First-principles data

Crystal; Symmetry; Case; Functional; Remark; Result
In2AlNP2; Imm2; -; LDA; doubtful: it includes the strain energy of another functional's geometry; formation energy -0.3 eV per atom
YNi2Ge; P6_3/mmc, No. 194; -; PBEsol; without LO-TO splitting; highest zone-center phonon 260 cm⁻¹
Nb2CrRuN2(110); P4mm, No. 99; 4.3 Å film; PBEsol; -; density of states within about 0.2 eV of the Fermi level 0.720 states/eV per atom
NbNiGe(010); Pnma, No. 62; 3.7 Å film; r2SCAN; -; "mean distance to the nearest neighbour 2.429 Å; distance between the film's outermost nuclei 2.441 Å; shortest distance between two atoms 2.413 Å"
CrMnNi4; Amm2; -; PBEsol; doubtful; magnetic moment 0.3 μB per atom
TaRu6Al5; C2/m, No. 12; Ni_Ru center (next to 7 Al, 6 Ru and 1 Ta), 1 in 18; r²SCAN+rVV10; -; density of states within about 0.4 eV of the Fermi level 0.552 states/eV per atom
K2SBrCl5; I4mm, No. 107; -; PBEsol+D3(BJ); -; electron effective mass 0.37 electron masses
CoC14N2H18O5; Pm, No. 6; Cl_O center (site 1 of 5), 1 in 5; r2SCAN; -; "net spin moment of the cell 2 μB; largest spin moment on one atom 2.479 μB"
Sr2TiPtO6; I4/m, No. 87; -; PBEsol; -; lowest optical phonon at the zone centre (negative if imaginary) -41.02 cm⁻¹
TaTi3Si2Ge2; Pmm2, No. 25; Ta_Ge^0 center (site 1 of 2), 32-atom cell, from the pure elements; HSE06; doubtful: it includes the strain energy of another functional's geometry; formation energy 1.1 eV
IrSbS; Pca21; (010) surface, 12.0 Å film; HSE06; -; calculated smallest direct gap 0.929 eV
CrAsO4; Pnma, No. 62; -; HSE06; -; "calculated widest gap near the Fermi level 3.849 eV; calculated gap between filled and empty levels 3.849 eV; largest spin moment on one atom 2.575 μB"